Calculations on K2Li2SnTe4 (Fmm2) (+3.6% biaxial strain in the (001) plane) with PBEsol (remark: doubtful) yield an average high-frequency dielectric constant of 6.644 and a directionally averaged long-wavelength refractive index of 2.578.

With HISS, we obtain for Y<sub>5</sub>Te (yttrium telluride) (P4/mmm) a theoretical E<sub>gap</sub> of 0.00 eV.

With HLE16, we obtain for Sr<sub>2</sub>KTl<sub>3</sub>O<sub>4</sub> (strontium potassium thallium oxide) (Cm) a hole eff. mass (directional harmonic avg.) of 0.919 m_0.

With DD-r²SCANH, we obtain for LiScAlBiO<sub>6</sub> (R3) (uniaxial [1-100] strain of -1.5%) a theoretical E<sub>gap</sub> of 3.55 eV.